DFT results

When a Si atom (in C4H12NSi; bonded to 2 H and N, and to N of the surface) of the adsorbed product of the step SiH2(NHtBu)2 → SiH2(NHtBu)* + NHtBu* on bare TiN(100) (coverage 0.86 per nm²) is calculated with RPBE ΔSCF on r²SCAN+rVV10 geometries (remark: not checked against measurements; the program warned about the relaxation's electronic state; the product may have lower forms; the hole is probably overscreened in this small cell), the core-level Si 2p3/2 binding-energy shift (relative to Si bonded to 2 H and 2 N in gaseous SiH2(NHtBu)2, after adding the adsorbate-free surface's work function) is -1.56 eV.

When a Si atom (in Cl2Si; bonded to 2 Cl, and to 2 O of the surface) of the adsorbed product of the step O-H* + O-SiCl3* → (O)2SiCl2* + HCl (earlier: SiCl4 binds at O-H and loses Cl as HCl) on α-cristobalite SiO2(101) with 4.9 Q³ silanols/nm² (coverage 0.61 per nm²) is calculated with PBEsol ΔSCF on r²SCAN+rVV10 geometries (remark: not checked against measurements; the product may have lower forms), the core-level Si 2p3/2 binding-energy shift (relative to Si bonded to 4 Cl in gaseous SiCl4) is -0.59 eV.